[DFT (r2SCAN)] Co3Ni7 [Amm2]: mean Bader basin volume (Co) = 10.4 Å³, mean Bader basin volume (Ni) = 10.7 Å³
[DFT (r2SCAN)] orthorhombic Zr2Ni2Sn [Cmmm]: field gradient Vzz (Zr) = -3.40 ×10²¹ V/m², field gradient's asymmetry (Zr) = 0.21, quadrupole coupling size (Zr) = 14.5 MHz, highest NQR line (Zr) = 4.30 MHz, field gradient Vzz (Ni) = 7.34 ×10²¹ V/m², field gradient's asymmetry (Ni) = 0.33
[r2SCAN+rVV10] CuNb2Se4S2 [C2/m]: mean Bader charge (Cu) = 0.48 e, mean Bader charge (Nb) = 1.73 e, mean Bader charge (Se) = -0.60 e, mean Bader charge (S) = -0.76 e
[r2SCAN+rVV10] Rb2CuBr7 [I4/mmm]: volume = 32.7 Å³/atom